Calculated properties

PrVNbO6 in #5
functional: PBE+U
ΔE_f: -3.15 eV/atom

SrBaZr2O6 in P4/mmm
functional: DFT (PBE)
ΔE_f: -3.26 eV/atom

Ag4C2N3F3 in #189
functional: vdW-DF2
remark: doubtful: it relaxed to a cell whose proportions differ from the given one's by over 8%
ΔE_f: 0.21 eV/atom

Hf3MoSi4 in #6
functional: DFT (PBEsol)
remark: doubtful: it includes the strain energy of another functional's geometry
ΔE_f: -0.70 eV/atom

Co4GeSi3 in R3
functional: SevenNet-0 (machine-learned potential)
ΔE_f: -0.52 eV/atom

PbSi3C2Ge2 in P3m1
functional: DFT (PBE)
remark: doubtful: it includes the strain energy of another functional's geometry
ΔE_f: 0.22 eV/atom

MoCr2Sn6 in #21
functional: DFT (PBE)
remark: not the ground state
ΔE_f: 0.33 eV/atom

PtCoB2 in #31
functional: MACE-MPA-0 (machine-learned potential)
ΔE_f: -0.13 eV/atom

Ga3B3N4As2 in #156
functional: rev-vdW-DF2
ΔE_f: 0.22 eV/atom

CdHgSe2 in P-4m2
functional: DFT (PBE)
ΔE_f: -0.44 eV/atom

Sn2Ge3Pb3 in #156
functional: r2SCAN meta-GGA
ΔE_f: 0.23 eV/atom

HfTiVN3 in P3m1
functional: r2SCAN meta-GGA
ΔE_f: -1.69 eV/atom